First-principles data

| Crystal | Case | Method | Remark | Result |
|---|---|---|---|---|
| bare copper(111) | reaction MoCl5 → MoCl4* + Cl* at a full inhibitor layer of acetylacetone (enol) (bound by Hacac → C5H7O2* + ½ H2; 2.7 per nm²), less one molecule per cell,, lateral cell area: 1.48 nm² | r2SCAN+rVV10 | not checked against measurements; an unconfirmed saddle | ΔE‡ relative to the separated reactants -3.98 eV; energy barrier with respect to the adsorbed state 0.32 eV; increase in TS energy caused by the inhibitor, relative to the uninhibited surface, each at its best site -0.41 eV |
| a-HfO2 with an OH site density of 6.7 sites/nm² | reaction O-H* + HfCl4 → O-HfCl3* + HCl at a full inhibitor layer of CF3COOH (bound by CF3COOH + OH* → C2O2F3* + H2O; 4.2 per nm²), less one molecule per cell,, lateral cell area: 1.19 nm² | r2SCAN+rVV10 | not checked against measurements; from a constrained structure, not a true saddle; one patch of a glass that a learned potential made; the products lie above the transition state | ΔE‡ relative to the separated reactants -0.10 eV; increase in TS energy caused by the inhibitor, relative to the uninhibited surface, each at its best site 1.54 eV |